Al2 Ca1 O4 (space group P2₁/m), element: O; r2SCAN, initial state alone; mean initial-state EB(O 1s): 526.02 eV; largest initial-state O 1s core-level shift between any two sites: 0.42 eV